DFT results

Re₃Se₄Te₂ in P-3m1, trigonal
functional: rVV10
remark: doubtful
electron spin polarization in an energy window around EF: 63.67 %
largest local magnetic moment (spin contribution): 0.764 μ_B

MnWPt₁₀ in C2/m, monoclinic
functional: HSEsol
remark: not the ground state
electron spin polarization in an energy window around EF: -9.60 %
largest local magnetic moment (spin contribution): 4.360 μ_B